Calculated properties

Crystal & Space group & Case & Theory & Calculated E$_g$ [eV] \\
\hline
tetragonal RhPdNi$_2$Ge$_2$ & #99 & - & HSE03 & 0.00 \\
tetragonal CdIn$_2$GeAs$_4$ & #121 & on the lattice of CdIn2SiAs4 & HISS+SOC & 0.91 \\
tetragonal LaV$_2$Si$_2$C & #123 & on the lattice of LaMo2Si2C & r2SCAN & 0.00 \\
rhombohedral Hg$_2$Zn$_3$S$_2$Se$_3$ & #160 & - & PBE0 & 1.40 \\
trigonal Pd$_3$TeS$_3$Se$_2$ & #156 & on the lattice of Pt3TeS3Se2 & vdW-DF2 & 0.00 \\
tetragonal ordered CdS$_{0.2}$Se$_{0.8}$ & #82 & - & HISS & 1.98 \\
monoclinic Li$_2$LaYTe$_4$ & #10 & - & mBJ & 1.57 \\
CaSc2TiO6 & R-3 & - & DSH & 6.97 \\